Simulation summary

formula  system  functional  remark  result
amorphous SiO2 with a surface concentration of 1.4 free –OH sites/nm²  etch step (*O)3SiF + HF(g) → (*O)2SiF2 + *OH (HF breaking the Si-O back bond), cleavage of the 1.65 Å bond of the Si initially coordinated by F at 1.58 Å and O at 1.63, 1.63 and 1.65 Å, cell area 1.45 nm²  r²SCAN+rVV10  one patch of a glass that a learned potential made; one site of one small amorphous model; other bonds change too; the surface is metastable, as it has a lower form  zero-point correction to the activation barrier (from the adsorbed state) -0.06 eV; zero-point correction to the transition-state energy (relative to the separated reactants) 0.01 eV; zero-point correction to the reaction energy (from the separated reactants to the product) 0.11 eV
hydrogen-passivated silicon (001) 2×1 surface having SB steps without rebonded edge atoms  reaction SiHCl3(g) + H* → SiHCl2* + HCl(g) (exchange with a surface group; the two bonds swap partners) at a surface Si atom at a step's edge, surface supercell of 4.73 nm²  r²SCAN+rVV10  -  zero-point correction to the activation barrier (from the adsorbed state) -0.09 eV; zero-point correction to the transition-state energy (relative to the separated reactants) -0.07 eV; zero-point correction to the adsorption energy before reaction 0.01 eV; zero-point correction to the reaction energy (from the separated reactants to the separated products) -0.04 eV